Computed values

amorphous HfO2 with 6.7 OH per nm², reaction C3H9OSi* + H* → C3H10OSi at a full inhibitor layer of (diethylamino)trimethylsilane (bound by SiMe3(NEt2) + H* → SiC3H9* + C4H11N; 2.5 per nm²), 1.19 nm² cell
functional: r²SCAN+rVV10
remark: one patch of a glass that a learned potential made
Bader charge of the reacting Hf atom at the transition state: 2.72 e
Bader charge of the reacting H atom at the transition state: 0.61 e